Simulation summary

rock-salt vanadium carbide by DFT (LDA) => density of states at the Fermi level 0.533 states/eV per atom, ⟨vF⟩ 4.886 10⁵ m/s
SrTeO3 (space group P21/m) by DFT (r2SCAN) (remark: doubtful: it includes the strain energy of another functional's geometry) => ΔHf -2.1 eV atom⁻¹